Compound  Symmetry  Method  Result  observed
PbS (lead monosulfide)  Pm, No. 6  GGA-PBE  density 4.15 g/cm³; energy above competing phases 163 meV/atom; cohesive energy 3.39 eV/atom  PbS (Fm-3m): cohesive energy 574.2 kJ/mol, or 2.976 eV per atom (298 K); PbS (cubic, Fm-3m): density 7.5 g/cm³
H$_2$Si$_3$O$_6$  P4$_3$2$_1$2, No. 96  r²SCAN  density 2.41 g/cm³; energy above competing phases 76 meV/atom; cohesive energy 5.64 eV/atom  -
Ba$_2$TlSbO$_6$  Fm$\bar{3}$m, No. 225  r²SCAN  density 7.76 g/cm³; energy above competing phases -56 meV/atom; cohesive energy 4.68 eV/atom  -
SiAs$_2$O$_5$  P2$_1$2$_1$2, No. 18  GGA-PBE  density 2.65 g/cm³; energy above competing phases 63 meV/atom; cohesive energy 4.99 eV/atom  -
FePO$_4$ (ferric orthophosphate)  P$\bar{1}$, No. 2  r2SCAN+U  density 3.21 g/cm³; energy above competing phases -26 meV/atom  FePO4 (α, P3121): density 3.05 g/cm³ (298 K, average of five determinations, crystal structure)
CoSr$_2$O$_4$  I4/mmm, No. 139  r²SCAN  density 5.58 g/cm³; cohesive energy 5.11 eV/atom; states at Fermi level 0.17 per eV per atom  -
Li$_2$CoSiO$_4$ (lithium cobalt orthosilicate)  I$\bar{4}$, No. 82  r2SCAN+U  density 3.33 g/cm³; energy above competing phases 21 meV/atom  -
BiAuBa$_2$  Fm$\bar{3}$m, No. 225  r2SCAN+rVV10  density 7.97 g/cm³; cohesive energy 3.73 eV/atom  -
SrHI  P4/nmm  r²SCAN  density 4.36 g/cm³; energy above competing phases -41 meV/atom; cohesive energy 3.16 eV/atom  density 4.43 g/cm³ (PbClF type, 298 K)
Cr$_2$SeS$_2$  C2/c, No. 15  r²SCAN  density 4.50 g/cm³; energy above competing phases 10 meV/atom; cohesive energy 4.05 eV/atom  -
Cd$_4$MgTbLi  I$\bar{4}$m2, No. 119  r²SCAN  density 7.09 g/cm³; energy above competing phases 20 meV/atom; states at Fermi level 0.33 per eV per atom  -
Cu4SnS5  I-4m2  r²SCAN  density 4.64 g/cm³; cohesive energy 3.64 eV/atom; states at Fermi level 0.511 per eV per atom  -
MnTh  Pm$\bar{3}$m, No. 221  r²SCAN  density 9.58 g/cm³; energy above competing phases 149 meV/atom; cohesive energy 4.45 eV/atom; states at Fermi level 1.09 per eV per atom  -
CaGeSi$_3$  P6$_3$mc, No. 186  r²SCAN  density 3.02 g/cm³; energy above competing phases 53 meV/atom; cohesive energy 4.24 eV/atom; states at Fermi level 0.05 per eV per atom  -
LiMgPtP  P63mc  GGA-PBE  density 6.86 g/cm³; energy above competing phases 138 meV/atom; cohesive energy 3.68 eV/atom; states at Fermi level 0.11 per eV per atom  -
Pt$_4$NiLa  P6/mmm, No. 191  r²SCAN  density 15.25 g/cm³; energy above competing phases -3 meV/atom; cohesive energy 5.99 eV/atom; states at Fermi level 0.66 per eV per atom  -
Au$_2$Mo  Immm, No. 71  r²SCAN  density 15.93 g/cm³; energy above competing phases 323 meV/atom; cohesive energy 3.84 eV/atom; states at Fermi level 0.69 per eV per atom  -
MoO$_2$Cl$_2$ (dichlorodioxomolybdenum(VI))  Cmc2$_1$, No. 36  r2SCAN+rVV10  density 3.24 g/cm³; energy above competing phases -38 meV/atom; cohesive energy 4.53 eV/atom  MoO2Cl2 (phase not stated): density 3.31 g/cm³ (290 K)
Mn$_2$SrO$_4$  P2$_1$/c, No. 14  r2SCAN+U+rVV10  density 4.80 g/cm³; energy above competing phases 26 meV/atom  -
PtNiSc$_2$P$_2$  Pmc2$_1$, No. 26  r²SCAN  density 7.58 g/cm³; energy above competing phases -4 meV/atom; cohesive energy 5.52 eV/atom; states at Fermi level 0.046 per eV per atom  -
Co$_2$LiO$_3$  P$\bar{3}$m1, No. 164  r2SCAN+U+rVV10  density 5.32 g/cm³; energy above competing phases 127 meV/atom; states at Fermi level 0.25 per eV per atom  -
Pd$_2$CsF$_5$  Imma, No. 74  r²SCAN  density 5.32 g/cm³; energy above competing phases -23 meV/atom; cohesive energy 3.54 eV/atom  -
TiMgN$_2$  R$\bar{3}$m, No. 166  r²SCAN  density 4.26 g/cm³; energy above competing phases -119 meV/atom; cohesive energy 5.56 eV/atom  -
rhombohedral Laves phase GaRh$_3$Gd$_2$  -  r²SCAN  density 10.71 g/cm³; energy above competing phases -56 meV/atom; cohesive energy 5.41 eV/atom; states at Fermi level 0.43 per eV per atom  -